DFT results

We ran r²SCAN on Ru2GaP (P21) (-3% uniaxial strain along [001], other dimensions held) (remark: doubtful: the gap is so narrow that the bands may be crossed or inverted) and found that its calculated minimum direct band gap is 0.248 eV.